When rhombohedral In5N2Sb3 (space group R3m) is calculated with DFT-PBEsol, the formation energy is 0.28 eV per atom. When cubic FePtV6 (space group Pm-3) is calculated with DFT-PBE, the formation energy is -0.31 eV per atom. We ran vdW-DF-cx on orthorhombic B5P6Sc (space group Amm2) (remark: doubtful: it includes the strain energy of another functional's geometry) and found that its formation energy is 0.20 eV per atom. When trigonal HfSe4Sn (space group P-3m1) is calculated with DFT (LDA) (remark: doubtful: it includes the strain energy of another functional's geometry), the formation energy is -0.82 eV per atom.